DFT results

| compound | symmetry | case | method | remark | isotropic ¹⁷O hyperfine coupling a [MHz] | axial ¹⁷O hyperfine coupling b (A∥ = a + 2b) [MHz] |
|---|---|---|---|---|---|---|
| alpha-quartz SiO2 | P3221 | interstitial F next to interstitial F, charge -1, spin 1/2, about C1 symmetry, nucleus: O with 2 Si at 1.66 to 1.85 Å, with the most spin | r2SCAN on HSE06 geometries | this charge is never the stable one; HSE06, which gave the structure, may spread the hole too far; in a test radical the isotropic part was over 25% off the all-electron value | -77.3 | -83.4 |